- two-dimensional SiTe monolayer with the SnS-type lattice, relaxed from a polar initial structure: DFT-PBEsol (remark: not checked against measurements; another form is lower than the polar one) lattice constant along the armchair (AC) axis 4.154 Å, lattice constant along the zigzag direction 4.066 Å, thickness between the outermost atomic planes 2.92 Å, polar displacement of the metal atoms along the armchair direction 0.225 Å